Crystal; Symmetry; Method; Lowest optical phonon at the zone centre (negative if imaginary) [cm⁻¹]
Ta2CoAl3; R-3m; BEEF-vdW; 110.1